Simulation summary

Crystal	Case	Method	Remark	Cu 2p3/2 core-level binding energy relative to E$_F$ (calibrated against one experimental peak) [eV]	Cu 2p3/2 relative binding energy (substrate line set to zero) [eV]
adsorbate-free Cu (111) facet	surface Cu atom (bonded to H and 9 Cu, and to Si of the adsorbate; 0.1 Å above the adsorbate-free surface's top heavy atom) beside the adsorbed product of the step SiH2Cl2 → SiH2Cl* + Cl*, surface coverage 1.14 nm⁻²	PBEsol ΔSCF on r2SCAN+rVV10 geometries	its lab check passed, but had no case like this; the product may have lower forms	933.07	0.26